Calculated properties

cubic Pt3Ge (Pm-3m), same cell size and shape as Ni3Ge by OFR2 → N(E) within ~0.2 eV of EF 0.274 states/eV per atom, average Fermi velocity 4.878 10⁵ m/s
cubic Si4C3Ge (P-43m), ε_biax = +0.5% in the (001) plane by GGA-PBEsol → N(E) within ~0.2 eV of EF 0.138 states/eV per atom, total energy per atom referenced to zero strain 0.521 meV atom⁻¹, average of the two in-plane principal stresses (tension taken as positive) 1.443 GPa
orthorhombic Zr3VN4 (Pmm2), same cell size and shape as Zr3TiN4 by r²SCAN → N(E) within ~0.2 eV of EF 0.502 states/eV per atom
trigonal In3NAs2 (P3m1), ε_biax = -2% in the (10-10) plane by MS0 → N(E) within ~0.2 eV of EF 0.093 states/eV per atom, total energy per atom referenced to zero strain 7.293 meV atom⁻¹, average of the two in-plane principal stresses (tension taken as positive) -2.294 GPa
tetragonal YTi2Fe3 (P4/mmm) by LDA → N(E) within ~0.2 eV of EF 0.746 states/eV per atom
cubic Cr2Co (Fd-3m) by GGA-PBEsol → N(E) within ~0.2 eV of EF 1.079 states/eV per atom
orthorhombic AgNi3Al4 (Cmmm) by GGA-PBEsol → N(E) within ~0.2 eV of EF 0.328 states/eV per atom, G_VRH 58.56 GPa, E_VRH 156.0 GPa, VRH Poisson's ratio 0.332, vL (polycrystal) 6.038 km/s, polycrystalline shear wave velocity 3.026 km/s
hexagonal ordered Hf0.25Zr0.5Ti0.25N (P-6m2) by HSE → N(E) within ~0.2 eV of EF 0.254 states/eV per atom
monoclinic SnSi4Ge2C (Pm), ε_biax = +2% in the (001) plane by GGA-PBEsol → N(E) within ~0.2 eV of EF 0.129 states/eV per atom, total energy per atom referenced to zero strain 8.008 meV atom⁻¹, average of the two in-plane principal stresses (tension taken as positive) 3.362 GPa
hcp Ir by optB88-vdW → N(E) within ~0.2 eV of EF 1.258 states/eV per atom, average Fermi velocity 5.055 10⁵ m/s
rhombohedral Zr2B (R3m) by vdW-DF3-opt2 → N(E) within ~0.2 eV of EF 0.819 states/eV per atom
hexagonal CdGa (P-6m2) by TPSS → N(E) within ~0.2 eV of EF 0.423 states/eV per atom
orthorhombic NbAl (Cmmm) by MS-B86bl → N(E) within ~0.2 eV of EF 0.456 states/eV per atom, average Fermi velocity 5.295 10⁵ m/s, direction-averaged ωp 5.405 eV, directionally averaged resistivity–mean free path product 11.81 10⁻¹⁶ Ω m²
Hf3ZrN4 (Pmm2) by r²SCAN+rVV10 → N(E) within ~0.2 eV of EF 0.255 states/eV per atom
SrYSi (I4/mmm) by r²SCAN → N(E) within ~0.2 eV of EF 0.288 states/eV per atom
tetragonal Sc3Cu2 (I4/mmm), P = 4 GPa by r²SCAN+SOC → N(E) within ~0.2 eV of EF 1.063 states/eV per atom
TaNiSi (F-43m) by HSE12s → N(E) within ~0.2 eV of EF 0.503 states/eV per atom, average Fermi velocity 5.194 10⁵ m/s, G_VRH 84.69 GPa, E_VRH 223.8 GPa, elastic stiffness constant C11 312.0 GPa, elastic stiffness constant C12 156.8 GPa
tetragonal SrPd2SiAs (I4mm) by HSE → N(E) within ~0.2 eV of EF 0.344 states/eV per atom
Sc3NiCu2 (Cmmm), at 8 GPa by v2-sregTM → N(E) within ~0.2 eV of EF 0.651 states/eV per atom
ScTiS (P4/nmm) by WC → N(E) within ~0.2 eV of EF 0.845 states/eV per atom, spin polarization near the Fermi level -37.93 %, maximum local spin moment 0.474 μB
orthorhombic IrAl3 (Cmcm) by mBEEF → N(E) within ~0.2 eV of EF 0.200 states/eV per atom
cubic ordered ScAl0.5In0.5 (Fm-3m), same cell size and shape as Sc2ZnIn by GGA-PBEsol → N(E) within ~0.2 eV of EF 0.485 states/eV per atom, average Fermi velocity 2.783 10⁵ m/s
orthorhombic BaAsF (Cmcm), ε_biax = -1% in the (001) plane by HSE (remark: doubtful) → N(E) within ~0.2 eV of EF 0.153 states/eV per atom
tetragonal Ta2NbIr (P4/mmm) by GGA-PBEsol → N(E) within ~0.2 eV of EF 0.676 states/eV per atom, average Fermi velocity 4.411 10⁵ m/s, G_VRH 91.55 GPa, E_VRH 244.6 GPa, elastic stiffness constant C11 359.7 GPa, elastic stiffness constant C12 196.6 GPa
orthorhombic Zn4GaSi (Pmmm) by LDA → N(E) within ~0.2 eV of EF 0.321 states/eV per atom
cubic ZrSnNi4 (F-43m), P = 2.5 GPa by HSE12s → N(E) within ~0.2 eV of EF 0.811 states/eV per atom
Ti2Ru3Ni (R-3m) by vdW-DF3-opt1 → N(E) within ~0.2 eV of EF 1.216 states/eV per atom
Mn2B2Si (Cmmm), -2.4% biaxial strain in the (001) plane, other dimensions held by WC → N(E) within ~0.2 eV of EF 0.474 states/eV per atom
cubic Hf3Sb (Pm-3n), same cell size and shape as Ti3Sb by AM05 → N(E) within ~0.2 eV of EF 1.004 states/eV per atom
Mg2La2Pd (I4/mmm), +3% biaxial strain in the (001) plane by LDA (remark: doubtful) → N(E) within ~0.2 eV of EF 0.895 states/eV per atom
tetragonal CaCo2SiPb (I4mm) by WC → N(E) within ~0.2 eV of EF 0.430 states/eV per atom
monoclinic Cu2CdGeSeTe3 (Cm), ε_biax = -0.75% in the (001) plane by GGA-PBEsol → N(E) within ~0.2 eV of EF 0.058 states/eV per atom, total energy per atom referenced to zero strain 0.587 meV atom⁻¹, average of the two in-plane principal stresses (tension taken as positive) -0.476 GPa